Formula, Space group, Theory, Remark, ΔH_f [eV atom⁻¹], measured
WAl2, "Fm-3m, No. 225", DFT (PBE), -, 0.67, -
PbGeCO, "P3m1, No. 156", DFT (PBE), doubtful: it includes the strain energy of another functional's geometry, -0.01, -
SnSi4C5, "R3m, No. 160", PET-OMat-S (machine-learned potential), -, 0.06, -
TaNb2N3, "P-6m2, No. 187", DFT-LDA, doubtful: it includes the strain energy of another functional's geometry, -1.58, -
PbZnTe2, "P3m1, No. 156", DFT-LDA, -, -0.24, -
NbTi2Si2Ge, "P2/m, No. 10", r2SCAN meta-GGA, -, -0.46, -
WMoS2Se2, "P-6m2, No. 187", r2SCAN meta-GGA, doubtful: it includes the strain energy of another functional's geometry, -0.82, -
CaC2-III, "C2/m, No. 12", r2SCAN meta-GGA, doubtful: it includes the strain energy of another functional's geometry, -0.21, CaC2 (I4/mmm): formation enthalpy = -0.217 eV/atom (298 K)
Ba3Pb2O7, "I4/mmm, No. 139", MACE-MPA-0+D3(BJ) (machine-learned potential), -, -2.10, -
Sn2CGe, "P-4m2, No. 115", PET-OMAD-S (machine-learned potential), -, 0.56, -
BaSrTi2O6, "Imm2, No. 44", SevenNet-l3i5+D3(BJ) (machine-learned potential), -, -3.20, -
TiPt2NiSi4, "Pm, No. 6", PET-OMat-S (machine-learned potential), -, -0.53, -
Cr2SbTe, "P-6m2, No. 187", DFT-LDA, doubtful: it includes the strain energy of another functional's geometry, 0.22, -
Zr2WVO8, Cmmm, DFT (PBEsol), -, -2.75, -
Cd2HgZnTe4, "P3m1, No. 156", DFT (PBEsol), doubtful: it includes the strain energy of another functional's geometry, -0.31, -
SrCaNb2O6, "P4/mmm, No. 123", SevenNet-0 (machine-learned potential), -, -2.73, -